DFT results

With DFT-r2SCAN, we obtain for Ca4KSb3 (P4/mmm, No. 123) a volumetric mass density of 2.903 g/cm3, a mean nearest-neighbour (NN) spacing of 3.256 Å, a cell length a of 5.299 Å, a cell parameter along the c axis of 11.51 Å and a mean distance between the calcium site and the 9 closest atoms of 3.506 Å. With DFT-r2SCAN, we obtain for SnCdSe (P3m1, No. 156) a volumetric mass density of 6.649 g/cm3, a mean nearest-neighbour (NN) spacing of 2.902 Å, a cell length a of 4.028 Å, a cell parameter along the c axis of 5.511 Å and a mean distance between the cadmium site and the 6 closest atoms of 2.979 Å. Calculations on W3Rh2Pt (P3m1) with DFT-r2SCAN yield a volumetric mass density of 17.44 g/cm3, a mean nearest-neighbour (NN) spacing of 2.718 Å, a cell length a of 2.765 Å, a cell parameter along the c axis of 13.69 Å and a mean distance between the tungsten site and the 12 closest atoms of 2.783 Å. Calculations on LiAlO2 (lithium metaaluminate) (P3m1, No. 156) with DFT-PBEsol yield a volumetric mass density of 3.144 g/cm3, a mean nearest-neighbour (NN) spacing of 1.890 Å, a cell length a of 2.835 Å, a cell parameter along the c axis of 5.002 Å and a mean distance between the aluminum site and the 6 closest atoms of 1.926 Å. In the lab, LiAlO2 (phase not stated) shows a density of 2.554 g/cm³. Calculations on InAlTe2 (I4/mcm) with DFT-PBEsol yield a volumetric mass density of 5.697 g/cm3, a mean nearest-neighbour (NN) spacing of 2.818 Å, a cell length a of 8.331 Å, a cell parameter along the c axis of 6.670 Å and a mean distance between the tellurium site and the 2 closest atoms of 2.645 Å. Calculations on CuKCs4O2S (P4/mmm, No. 123) with DFT-r2SCAN yield a volumetric mass density of 3.834 g/cm3, a mean nearest-neighbour (NN) spacing of 2.609 Å, a cell length a of 5.894 Å, a cell parameter along the c axis of 8.705 Å and a mean distance between the sulfur site and the 12 closest atoms of 3.841 Å. With DFT-r2SCAN, we obtain for Pd3Si2 (P-3m1, No. 164) a volumetric mass density of 8.326 g/cm3, a mean nearest-neighbour (NN) spacing of 2.482 Å, a cell length a of 4.099 Å, a cell parameter along the c axis of 5.146 Å and an average distance from the Pd site to the atoms in its nearest-neighbour shell of 2.738 Å. With DFT-r2SCAN, we obtain for BaCoSiO6 (P312) (remark: not the ground state) a volumetric mass density of 4.593 g/cm3, a mean nearest-neighbour (NN) spacing of 1.876 Å, a cell length a of 4.802 Å, a cell parameter along the c axis of 5.799 Å and a mean distance between the cobalt site and the 6 closest atoms of 1.825 Å. With DFT-HSE06, we obtain for zinc-blende indium(III) phosphide (biaxial ε∥ = -2%, (110) plane) a volumetric mass density of 4.835 g/cm3, a mean nearest-neighbour (NN) spacing of 2.525 Å, a minimum first-shell distance around P of 2.525 Å, a longest P bond length in the first coordination shell of 2.544 Å and an ε⊥ (normal to the (110) plane) of 1.457 %. As measured, unstrained InP (F-43m) has a density of 4.79 g/cm³ (theoretical density). Calculations on Zn2AuHf (Fm-3m, No. 225) with DFT-r2SCAN yield a volumetric mass density of 12.97 g/cm3, a mean nearest-neighbour (NN) spacing of 2.761 Å, a cell length a of 6.376 Å and a mean distance between the hafnium site and the 8 closest atoms of 2.761 Å. With DFT-HSE06, we obtain for Au2Rb3CsHCl (Pm, No. 6) a volumetric mass density of 4.224 g/cm3, a mean nearest-neighbour (NN) spacing of 3.325 Å, a cell length a of 8.364 Å, a cell parameter along the b axis of 4.775 Å, a cell parameter along the c axis of 8.551 Å and a conventional unit cell angle β of 109.4 °. Calculations on MgHgZn2S4 (P-4m2) with DFT-HSE06 yield a volumetric mass density of 4.557 g/cm3, a mean nearest-neighbour (NN) spacing of 2.398 Å, a cell length a of 3.954 Å, a cell parameter along the c axis of 11.28 Å and a mean distance between the sulfur site and the 4 closest atoms of 2.430 Å. Calculations on V3S3SeTe2 (Cm, No. 8) with r2SCAN+D3(BJ) yield a volumetric mass density of 5.166 g/cm3, a mean nearest-neighbour (NN) spacing of 2.442 Å, a cell length a of 5.757 Å, a cell parameter along the b axis of 9.952 Å, a cell parameter along the c axis of 6.744 Å and a conventional unit cell angle β of 104.0 °. Calculations on Li3AgAu2At6 (P31m) with DFT-HSE06 yield a volumetric mass density of 6.642 g/cm3, a mean nearest-neighbour (NN) spacing of 2.879 Å, a cell length a of 8.220 Å, a cell parameter along the c axis of 7.616 Å, an Ag–neighbour distance averaged over the 4 closest atoms of 2.943 Å and an Au–neighbour distance averaged over the 4 closest atoms of 2.893 Å. With DFT-r2SCAN, we obtain for SnInPt2 (P4/mmm, No. 123) a volumetric mass density of 14.28 g/cm3, a mean nearest-neighbour (NN) spacing of 2.867 Å, a cell length a of 4.653 Å, a cell parameter along the c axis of 3.351 Å and a mean distance between the platinum site and the 12 closest atoms of 3.008 Å. Calculations on MgCd4Se5 (I-4m2, No. 119) with DFT-r2SCAN yield a volumetric mass density of 5.096 g/cm3, a mean nearest-neighbour (NN) spacing of 2.632 Å, a cell length a of 4.316 Å, a cell parameter along the c axis of 30.40 Å and a mean distance between the selenium site and the 4 closest atoms of 2.640 Å.